First-principles data

sulfur impurity diffusion along the Σ7 [$\bar{1}$11](321) STGB of FCC copper
functional: PBEsol
remark: the same calculation in r2SCAN missed its lab check
migration barrier of the pair of substitutional S and a vacancy on Cu sites (along [-111]): 1.04 eV
migration barrier of the pair of substitutional S and a vacancy on Cu sites (along [1-45]): 1.04 eV